First-principles data

uranium arsenide in Fm-3m, point defect Zn(As), 1 in 16 / PBEsol (remark: doubtful) / net spin moment of the cell: 35.39 μB
In3Al2NP4 in Cm, neutral H interstitial, 30-atom cell / PBEsol (remark: doubtful: the moment doesn't fit the electron count, so bands are partly filled on this k-mesh) / net spin moment of the cell: 0.555 μB / largest spin moment on one atom: 0.043 μB
Rb3KS2 in P-4m2, point defect P(S), 1 in 8 / r2SCAN+D4 / net spin moment of the cell: 1 μB / largest spin moment on one atom: 0.742 μB
Al4CN2O in I-42m, neutral point defect N(C), 40-atom cell / PBEsol (remark: doubtful) / net spin moment of the cell: 0.194 μB / largest spin moment on one atom: 0.001 μB
CaTiP2O8 in C2/m, neutral point defect V(P), 36-atom cell / r2SCAN+D3(BJ)-ATM / net spin moment of the cell: 1 μB / largest spin moment on one atom: 0.303 μB
CaSnN2 in R-3m, neutral point defect Ca(Sn), 28-atom cell / r2SCAN+D3(BJ) / net spin moment of the cell: 1.931 μB / largest spin moment on one atom: 0.166 μB
Ga2Al4P3As3 in P3m1, point defect Hg(Al) (site 4 of 4), 1 in 16 / PBEsol (remark: doubtful: the moment doesn't fit the electron count, so bands are partly filled on this k-mesh) / net spin moment of the cell: 0.555 μB / largest spin moment on one atom: 0.062 μB
ZnSbI in Cmcm, neutral point defect I(Zn), 30-atom cell / LDA (remark: doubtful) / net spin moment of the cell: 0.000 μB / largest spin moment on one atom: 0.000 μB
Mg2CdZnO4 in P-4m2, point defect Ag(Zn), 1 in 8 / mBEEF / net spin moment of the cell: 1 μB / largest spin moment on one atom: 0.373 μB
FrRbMnF6 in F-43m, neutral point defect Rb(Fr), 36-atom cell / r²SCAN / net spin moment of the cell: 12 μB / largest spin moment on one atom: 2.576 μB
K2ScTlI6 in R3, point defect Se(I) (site 2 of 2), 1 in 24 / LDA / net spin moment of the cell: 1 μB / largest spin moment on one atom: 0.622 μB
Ge2S3Se in Cm, P substituting for S (site 2 of 3), 5.56% P / r2SCAN+rVV10 / net spin moment of the cell: 1 μB / largest spin moment on one atom: 0.467 μB
In2Al3P3As2 in Cm, point defect Sn(P) (next to 4 Al), 11.1% Sn / r2SCAN+D3(BJ)-ATM / net spin moment of the cell: 1 μB / largest spin moment on one atom: 0.172 μB
Ru9Ir5 in P3m1, point defect Co(Ru) (site 4 of 9), 11.1% Co / r2SCAN+rVV10 (remark: doubtful) / net spin moment of the cell: 1.967 μB
Cs2Mn3Te4 in Ibam, neutral point defect V(Mn) (site 2 of 2), 36-atom cell / r²SCAN (remark: not the ground state) / net spin moment of the cell: 53 μB / largest spin moment on one atom: 4.538 μB
InRhF6 in R-3, point defect Mn(Rh), 1 in 4 / BEEF-vdW (remark: doubtful) / net spin moment of the cell: 4 μB
Ac2NOCl in P3m1, neutral point defect V(Ac) (next to 1 N and 3 O), 30-atom cell / PBEsol (remark: doubtful: the moment doesn't fit the electron count, so bands are partly filled on this k-mesh) / net spin moment of the cell: 0.875 μB / largest spin moment on one atom: 0.227 μB
Au2AgAlTe4 in I-42m, point defect Mn(Au), 1 in 8 / HSE06 / net spin moment of the cell: 3.589 μB / largest spin moment on one atom: 4.538 μB
orthorhombic Ba2SiO4 in Pnma, Ga substituting for Si, 1 in 4 / r2SCAN+D4 / net spin moment of the cell: 1 μB / largest spin moment on one atom: 0.300 μB
Ba4PtO6 in R-3c, Rh substituting for Pt, 1 in 4 / LDA / net spin moment of the cell: 0.996 μB / largest spin moment on one atom: 0.486 μB
Ba3In2O5Se in P4/mmm, point defect P(Se), 1 in 4 / PBEsol / net spin moment of the cell: 1 μB / largest spin moment on one atom: 0.685 μB
Li2HfTeO6 in R3, neutral Hf vacancy, 70-atom cell / r2SCAN+D3(BJ) / net spin moment of the cell: 4 μB / largest spin moment on one atom: 0.741 μB
Na2SrThTe4 in P2/m, Cl substituting for Te (next to 3 Na, 1 Sr and 2 Th), 1 in 16 / r²SCAN / net spin moment of the cell: 1 μB / largest spin moment on one atom: 0.262 μB
tetragonal zirconia, point defect W(Zr), 1 in 8 / PBEsol+SOC / net spin moment of the cell: 1.967 μB / largest spin moment on one atom: 1.444 μB / largest orbital moment on one atom, in size: 0.229 μB